DFT results

Crystal & Symmetry & Case & Theory & Remark & Result & lab value \\
\hline
NbTi5C3N3 & P4mm & - & HSE06 & - & density of states within about 0.4 eV of the Fermi level 0.257 states/eV per atom & - \\
TiTe2 & Pbcn & - & r2SCAN+SOC & - & density of states within about 0.4 eV of the Fermi level 0.585 states/eV per atom & - \\
Mn3Sn & P4mm & - & HSE06 & doubtful & density of states within about 0.4 eV of the Fermi level 0.394 states/eV per atom; largest spin moment on one atom 4.413 μB & Mn3Sn (phase not stated): ordered moment 3 μB (for Mn, approximate, non-collinear 120 degree order) \\
VW & Pm-3m & 1/1 SL & r2SCAN+SOC & - & density of states within about 0.4 eV of the Fermi level 0.882 states/eV per atom; Drude plasma energy (mean over directions) 7.556 eV; resistivity times mean free path, ρλ (mean over directions) 5.959 10⁻¹⁶ Ω m² & - \\
HfTiN2 & R-3m & - & r2SCAN+rVV10 & - & density of states within about 0.4 eV of the Fermi level 0.379 states/eV per atom & - \\
Ru3RhSn8 & P422 & +2% biaxial strain in the (100) plane & AM05 & - & density of states within about 0.4 eV of the Fermi level 0.579 states/eV per atom & - \\
CsCl-type PdAl & - & - & PBEsol & - & density of states within about 0.4 eV of the Fermi level 0.313 states/eV per atom & - \\
Ta5V & P2/m & - & mBEEF & - & density of states within about 0.4 eV of the Fermi level 1.382 states/eV per atom & - \\